## an O vacancy near the interface of amorphous Al2O3 on amorphous SiO2, 5.2 Å into the amorphous Al2O3 from interface 1, at a site bonded to 4 Al
TASK results
remark: one site in one model; a metastable level in HSE06; not converged with the cell's size; the same calculation in HSE06 missed its lab check
thermodynamic charge-state transition energy (-1/-2) measured from the valence band top of amorphous Al2O3: 4.41 eV